{"formula": "the reaction Ru(cyclo[CCHCHCHCHCH])(chd)* → Ru(chd)* + cyclo[CCHCHCHCHCH]* on Ru(0001) precovered with 7.5 CO per nm²", "case": "1.59 nm² cell, chd: 1,3-cyclohexadiene", "xc": "rev-vdW-DF2", "remark": "this method missed its lab check on clean surfaces' barriers; the clean surface's cell may differ in width", "transition-state energy relative to that on the clean surface, both referenced to the gas phase [eV]": 0.58}
{"formula": "wz-AlN with a cation-site Sc concentration of 20.8%", "case": "fully relaxed, single Al38Sc10N48 SQS", "xc": "DFT-LDA", "remark": "the same calculation in r2SCAN+rVV10 missed its lab check", "squared thickness-mode coupling factor k_t² [%]": 16.0}
{"formula": "amorphous In-Ga mixed oxide with a molar In-to-Ga ratio of 1:1", "case": "Ga atom (bonded to 4 O; 3.48 Å from the defect) at an O vacancy (charge 0; the missing O was bonded to 3 In; nearest metals In at 1.7 Å, In at 1.9 Å, In at 2.6 Å, Ga at 3.4 Å and Ga at 3.5 Å)", "xc": "HSE06 on r2SCAN geometries", "remark": "such values missed their lab check; a learned potential made the glass", "quadrupole interaction constant C_Q of the ⁷¹Ga nucleus [MHz]": 25.6}
{"formula": "hydroxylated (-111) surface of monoclinic ZrO2, with 4.5 bridging OH groups per nm²", "case": "reaction O-H* + Zr(NMe2)4 → O-Zr(NMe2)3* + HNMe2 (Zr(NMe2)4 = tetrakis(dimethylamido)zirconium) at a full inhibitor layer of (dimethylamino)trimethylsilane (bound by SiMe3(NMe2) + H* → SiC3H9* + C2H7N; 3.0 per nm²), cell footprint 1.33 nm²", "xc": "ωB97M-V//r2SCAN+rVV10", "remark": "not checked against measurements", "ΔE_rxn (separated reactants → adsorbed products) [eV]": 2.41, "energy of the separated products relative to the separated reactants [eV]": 1.18}
{"formula": "t-HfO2 (112) slab in vacuum (P42/nmc, 8 cation layers)", "case": "Miller indices referred to a 3.6 × 3.6 × 5.2 Å cell, NH substituted for O, 1 per 36 Å² surface cell on each side", "xc": "one-shot HSE06 on r2SCAN+rVV10 orbitals and geometries", "remark": "this method missed its lab check; it may have no barrier to the lower form; sensitive to the arrangement of H; only metastable; the k-mesh can miss a band edge", "ionization energy (IE) from the bulk VBM to the mean vacuum level of the two faces [eV]": 8.07}
{"formula": "AlRu", "sg": "Pm-3m", "case": "freestanding 0.63 nm thick membrane with (110) surface orientation, made, thickness: 3 atomic layers, top-side adsorbate: ordered H at 7.9 atoms/nm², temperature: 300 K, transport direction: [001], partitioning: atomic-sphere projection", "xc": "r2SCAN meta-GGA", "remark": "magnetic here, unlike the bulk, perhaps spuriously; functionals differ widely on its moments", "G_ads/G_total (ballistic, adsorbed H) [%]": 0.5, "layer-resolved ballistic conductance fraction (layer 1 from the top, mixed Al–Ru plane) [%]": 34.2, "layer-resolved ballistic conductance fraction (layer 2 from the top, mixed Al–Ru plane) [%]": 29.2, "layer-resolved ballistic conductance fraction (layer 3 from the top, mixed Al–Ru plane) [%]": 36.1}
{"formula": "ferroelectric NbLiO3", "case": "Mo on the Li site", "xc": "r2SCAN meta-GGA", "remark": "the spin is unsure", "local magnetic moment on the Mo atom in charge state +4, within its PAW sphere [μB]": 0.80, "local magnetic moment on the Mo atom in charge state +3, within its PAW sphere [μB]": 1.57, "local magnetic moment on the Mo atom in charge state +2, within its PAW sphere [μB]": 2.26, "local magnetic moment on the Mo atom in charge state +1, within its PAW sphere [μB]": 1.72}
{"formula": "gas-phase oxidative addition MoCp(CO)(NO) + CH3CH2I → Mo(C2H5)CpI(CO)(NO)", "xc": "r2SCAN-D4//ωB97X-D3(BJ) (ωB97X-V for some structures)", "remark": "the same calculation in ωB97M-V missed its lab check on activation energies; backside and radical paths weren't searched", "activation enthalpy ΔH‡ at 298 K for the singlet pathway from isolated reactants [kJ/mol]": -16.6}